At the HSE level, Ni5FeAs (P4/mmm) shows a density of states within about 0.2 eV of the Fermi level of 0.179 states/eV per atom, a spin polarisation near the Fermi level of -4.94 % and a largest spin moment on one atom of 3.571 μB.
According to r²SCAN, Ag3NiCo4 (R-3m) (in the Co4NiCu3 lattice) has a density of states within about 0.2 eV of the Fermi level of 0.617 states/eV per atom, a spin polarisation near the Fermi level of -65.16 % and a largest spin moment on one atom of 1.793 μB.
According to r²SCAN, NiCaO2 (P4/mmm) (at 4 GPa) (remark: doubtful: the average over energy may be far from the value at the Fermi level itself, and can even change the other way) has a density of states within about 0.2 eV of the Fermi level of 0.460 states/eV per atom.
According to HSE, NiPdBa2Sb2 (P-6m2) (under biaxial strain of -1.2% in the (0001) plane) (remark: doubtful: the cells may be in different spin or electronic states, so their differences needn't come from the stated change) has a density of states within about 0.2 eV of the Fermi level of 0.430 states/eV per atom, a spin polarisation near the Fermi level of -15.52 %, a largest spin moment on one atom of 0.228 μB, an energy relative to the unstrained cell of 1.989 meV/atom and a mean in-plane stress, positive in tension of -1.712 GPa.
According to DFT-LDA, Al4Cu3La2Mg (P-4m2) (under biaxial strain of -3.6% in the (100) plane) has a density of states within about 0.2 eV of the Fermi level of 0.656 states/eV per atom.
At the DFT-LDA level, Al4RhCoIr (Amm2) (under biaxial strain of -1% in the (001) plane) shows a density of states within about 0.2 eV of the Fermi level of 0.409 states/eV per atom.
At the HSE level, PbGe3C2 (P3m1) (-2.25% biaxial strain in the (11-20) plane, other dimensions held) shows a density of states within about 0.2 eV of the Fermi level of 0.081 states/eV per atom.
According to GGA-PBEsol, Mo4Ta2C3 (C2/m) (under biaxial strain of -1.6% in the (001) plane) has a density of states within about 0.2 eV of the Fermi level of 0.418 states/eV per atom, an energy relative to the unstrained cell of 10.59 meV/atom and a mean in-plane stress, positive in tension of -8.269 GPa.
According to r²SCAN, YB6 (yttrium hexaboride) (Pm-3m) (under biaxial strain of +2% in the (110) plane, other dimensions fixed) has a density of states within about 0.2 eV of the Fermi level of 0.123 states/eV per atom, an energy relative to the unstrained cell of 9.491 meV/atom and a mean in-plane stress, positive in tension of 7.679 GPa.
At the rev-vdW-DF2 level, 1T-TaTe2 (P-3m1) shows a density of states within about 0.2 eV of the Fermi level of 0.614 states/eV per atom, a mean Fermi velocity of 5.058 10⁵ m/s, a shear modulus (Hill average) of 25.71 GPa, a Young's modulus (Hill average) of 62.72 GPa, an elastic constant C11 of 105.9 GPa and an elastic constant C12 of 21.16 GPa.
According to GGA-PBEsol, MgLa2CrO6 (R-3) (+0.8% biaxial strain in the (0001) plane) has a density of states within about 0.2 eV of the Fermi level of 0.527 states/eV per atom, a spin polarisation near the Fermi level of 100 %, a largest spin moment on one atom of 1.869 μB, an energy relative to the unstrained cell of 1.367 meV/atom and a mean in-plane stress, positive in tension of 2.591 GPa.
According to SCAN, AlNiCo2 (Fm-3m) (+1.6% axial strain along [111] at fixed cross-section) has a density of states within about 0.2 eV of the Fermi level of 0.388 states/eV per atom, a mean Fermi velocity of 4.409 10⁵ m/s, a spin polarisation near the Fermi level of 1.75 %, a largest spin moment on one atom of 1.259 μB, an energy relative to the unstrained cell of 3.247 meV/atom and a uniaxial stress, positive in tension of 7.043 GPa.
At the r²SCAN level, CoRu3MoTi3 (P4mm) shows a density of states within about 0.2 eV of the Fermi level of 0.408 states/eV per atom, a spin polarisation near the Fermi level of 11.60 % and a largest spin moment on one atom of 1.681 μB.
At the HISS level, Hf2LiCl6 (P-31m) (at 1.5 GPa) shows a density of states within about 0.2 eV of the Fermi level of 0.529 states/eV per atom.
At the DFT-LDA level, Ni3Ag (Pmm2) shows a density of states within about 0.2 eV of the Fermi level of 1.625 states/eV per atom, a mean Fermi velocity of 1.663 10⁵ m/s, a spin polarisation near the Fermi level of -74.02 % and a largest spin moment on one atom of 0.525 μB.
At the M06-SX level, La3FeSn (P4mm) shows a density of states within about 0.2 eV of the Fermi level of 0.313 states/eV per atom.
At the r²SCAN-L level, Cu2AgIr3 (P3m1) (under biaxial strain of +1% in the (10-10) plane, other dimensions fixed) shows a density of states within about 0.2 eV of the Fermi level of 0.855 states/eV per atom.
At the r²SCAN level, PdNiZr4Ge2Si2 (Cm) shows a density of states within about 0.2 eV of the Fermi level of 0.457 states/eV per atom.
According to GGA-PBEsol, MoAs2 (Cmc21) (-2% biaxial strain in the (001) plane) has a density of states within about 0.2 eV of the Fermi level of 0.196 states/eV per atom, an energy relative to the unstrained cell of 13.04 meV/atom and a mean in-plane stress, positive in tension of -6.285 GPa.
At the r²SCAN+SOC level, Zr2TiC2 (Immm) shows a density of states within about 0.2 eV of the Fermi level of 0.498 states/eV per atom.
According to HISS, Al3Co3Si (R-3m) has a density of states within about 0.2 eV of the Fermi level of 0.220 states/eV per atom, a spin polarisation near the Fermi level of 22.47 %, a shear modulus (Hill average) of 103.1 GPa, a Young's modulus (Hill average) of 259.7 GPa, an elastic constant C11 of 336.5 GPa and an elastic constant C12 of 124.9 GPa.
At the r²SCAN level, Ta2TiCr2C5 (R3m) shows a density of states within about 0.2 eV of the Fermi level of 0.330 states/eV per atom, a spin polarisation near the Fermi level of 35.49 % and a largest spin moment on one atom of 2.484 μB.
At the r²SCAN+SOC level, AlCu4Sc5 (P4/mmm) shows a density of states within about 0.2 eV of the Fermi level of 0.650 states/eV per atom.
According to GAM, Zr3In2Ga (P4/mmm) (-2.25% uniaxial strain along [100], other dimensions held) has a density of states within about 0.2 eV of the Fermi level of 0.798 states/eV per atom, an energy relative to the unstrained cell of 7.285 meV/atom and a uniaxial stress, positive in tension of -4.454 GPa.
According to r²SCAN, InCuAg2S4 (I-42m) (under biaxial strain of -0.8% in the (001) plane) (remark: doubtful: the average over energy may be far from the value at the Fermi level itself, and can even change the other way) has a density of states within about 0.2 eV of the Fermi level of 0.685 states/eV per atom.
According to rev-vdW-DF2, PtWSe4 (R-3m) has a density of states within about 0.2 eV of the Fermi level of 0.259 states/eV per atom.
According to rVV10, Al5Cr2V2 (Immm) (under biaxial strain of +2% in the (001) plane, other dimensions fixed) has a density of states within about 0.2 eV of the Fermi level of 0.845 states/eV per atom, a spin polarisation near the Fermi level of -1.96 %, a largest spin moment on one atom of 1.444 μB, an energy relative to the unstrained cell of 10.75 meV/atom and a mean in-plane stress, positive in tension of 5.635 GPa.
According to DFT-LDA, an isolated sheet of MoNbS4 (under an in-plane biaxial strain of +4%) has a density of states within about 0.2 eV of the Fermi level of 0.450 states/eV per atom.
At the TASK level, Ge3Sn4C3 (R3m) shows a density of states within about 0.2 eV of the Fermi level of 0.274 states/eV per atom.
At the HSE03 level, Nb3Ru4Sn (R-3m) (remark: doubtful: the average over energy may be far from the value at the Fermi level itself, and can even change the other way) shows a density of states within about 0.2 eV of the Fermi level of 0.943 states/eV per atom.
At the r²SCAN level, V2TaSi6 (C222) (under biaxial strain of +3% in the (001) plane) shows a density of states within about 0.2 eV of the Fermi level of 0.414 states/eV per atom, an energy relative to the unstrained cell of 28.77 meV/atom and a mean in-plane stress, positive in tension of 10.91 GPa.
At the GGA-PBEsol level, FeBi2ScO6 (R-3) (in the TiBi2FeO6 lattice) shows a density of states within about 0.2 eV of the Fermi level of 0.455 states/eV per atom and a spin polarisation near the Fermi level of -99.94 %.